According to r2SCAN+rVV10, YScS3 (yttrium scandium sulfide) (space group Pnma, orthorhombic) has a crystal density of 3.63 g/cc, an energy above the lowest-energy combination of other phases of 0 meV atom⁻¹ and a cohesive energy of 5.88 eV atom⁻¹. In experiments on YScS3 (orthorhombic, Pna21), the density is 3.63 g/cm³ (single crystal, X-ray density).
According to r2SCAN+U, LiNiO2 (space group I41/amd) has a crystal density of 4.92 g/cc, an energy above the lowest-energy combination of other phases of 30 meV atom⁻¹ and a total DOS at the Fermi energy of 0.15 per eV per atom. Experimentally, LiNiO2 (layered, R-3m) has a density of 4.7 g/cm³.
At the DFT-r2SCAN level, B2 YCd (space group Pm-3m) shows a crystal density of 6.40 g/cc, a cohesive energy of 2.99 eV atom⁻¹ and a total DOS at the Fermi energy of 0.82 per eV per atom.
At the r2SCAN+rVV10 level, BiIrS (bismuth iridium sulfide) (space group P2_13, cubic) shows a crystal density of 12.31 g/cc, an energy above the lowest-energy combination of other phases of -44 meV atom⁻¹ and a cohesive energy of 4.77 eV atom⁻¹. When BiIrS (P213) is measured, the density is 12.41 g/cm³ (pyrite type, 298 K, ordered, X-ray density).
According to DFT-r2SCAN, AgFe2O4 (silver iron oxide) (space group P2/m, monoclinic) has a crystal density of 5.23 g/cc and a cohesive energy of 4.50 eV atom⁻¹.
At the r2SCAN+rVV10 level, TaOS (space group Pmmn) shows a crystal density of 7.45 g/cc, a cohesive energy of 6.57 eV atom⁻¹ and a total DOS at the Fermi energy of 0.255 per eV per atom.
At the DFT-r2SCAN level, intermetallic ZrMnAl (space group Amm2, orthorhombic) shows a crystal density of 5.55 g/cc, a cohesive energy of 4.59 eV atom⁻¹ and a total DOS at the Fermi energy of 0.56 per eV per atom.
At the DFT-r2SCAN level, IrBS3 (space group R-3, rhombohedral) shows a crystal density of 5.97 g/cc and a cohesive energy of 4.89 eV atom⁻¹.
According to r2SCAN+rVV10, Y2BiO3Br3 (space group Pmmn, orthorhombic) has a crystal density of 6.04 g/cc, an energy above the lowest-energy combination of other phases of -11 meV atom⁻¹ and a cohesive energy of 5.31 eV atom⁻¹.
According to DFT-r2SCAN, CsCdAlSe3 (cesium cadmium aluminum selenide) (space group C2, monoclinic) has a crystal density of 3.93 g/cc and an energy above the lowest-energy combination of other phases of 46 meV atom⁻¹.
At the DFT-r2SCAN level, Bi2WO6 (bismuth tungsten oxide) (space group Aea2, orthorhombic) shows a crystal density of 9.23 g/cc, an energy above the lowest-energy combination of other phases of -44 meV atom⁻¹ and a cohesive energy of 5.13 eV atom⁻¹. In the lab, Bi2WO6 (Pca21) shows a density of 9.5 g/cm³.
According to DFT-r2SCAN, Mn2TaVO6 (space group R3) has a crystal density of 6.60 g/cc, an energy above the lowest-energy combination of other phases of 31 meV atom⁻¹ and a cohesive energy of 6.14 eV atom⁻¹.
According to DFT-r2SCAN, Li5Sc2Zr3S10 (lithium scandium zirconium sulfide) (space group P3m1, trigonal) has a crystal density of 3.27 g/cc, an energy above the lowest-energy combination of other phases of 80 meV atom⁻¹, a cohesive energy of 4.92 eV atom⁻¹ and a total DOS at the Fermi energy of 0.28 per eV per atom.
At the DFT-PBE level, Li2CuW2O8 (lithium copper tungsten oxide) (space group P-1, triclinic) shows a crystal density of 6.50 g/cc, an energy above the lowest-energy combination of other phases of 24 meV atom⁻¹ and a cohesive energy of 5.69 eV atom⁻¹.
At the DFT-PBE level, B1 LaBi shows a crystal density of 7.82 g/cc, an energy above the lowest-energy combination of other phases of -199 meV atom⁻¹, a cohesive energy of 4.45 eV atom⁻¹ and a total DOS at the Fermi energy of 0.126 per eV per atom.
According to DFT-r2SCAN, Ba2GaNbO6 (barium gallium niobium oxide) (space group Fm-3m, cubic) has a crystal density of 6.76 g/cc, an energy above the lowest-energy combination of other phases of -5 meV atom⁻¹ and a cohesive energy of 5.98 eV atom⁻¹.
At the DFT-r2SCAN level, CuInP2Se6 (space group P-31c, trigonal) shows a crystal density of 4.81 g/cc, an energy above the lowest-energy combination of other phases of 15 meV atom⁻¹ and a cohesive energy of 3.12 eV atom⁻¹.
At the r2SCAN+U level, Bi2CoO6 (bismuth cobalt oxide) (space group P-31m, trigonal) shows a crystal density of 8.30 g/cc.
According to DFT-r2SCAN, RbLiMoO4 (rubidium lithium molybdenum oxide) (space group Cc, monoclinic) has a crystal density of 3.25 g/cc, an energy above the lowest-energy combination of other phases of -13 meV atom⁻¹ and a cohesive energy of 5.07 eV atom⁻¹.
At the DFT-r2SCAN level, intermetallic CeAg3Al6 (space group P6/mmm, hexagonal) shows a crystal density of 5.56 g/cc, a cohesive energy of 3.58 eV atom⁻¹ and a total DOS at the Fermi energy of 0.434 per eV per atom.
At the r2SCAN+rVV10 level, HgSnTeO6 (space group P4_2nm, tetragonal) shows a crystal density of 7.93 g/cc, a cohesive energy of 3.82 eV atom⁻¹ and a total DOS at the Fermi energy of 0.03 per eV per atom.
According to r2SCAN+U+rVV10, FeOsCl8 (iron osmium chloride) (space group P2, monoclinic) has a crystal density of 3.65 g/cc.
According to DFT-r2SCAN, intermetallic MoRh3 (space group Pm-3m, cubic) has a crystal density of 11.96 g/cc, a cohesive energy of 5.68 eV atom⁻¹ and a total DOS at the Fermi energy of 0.91 per eV per atom.
At the DFT-r2SCAN level, Ba3Pd2O7 (barium palladium oxide) (space group I4/mmm, tetragonal) shows a crystal density of 6.96 g/cc, a cohesive energy of 4.63 eV atom⁻¹ and a total DOS at the Fermi energy of 0.56 per eV per atom.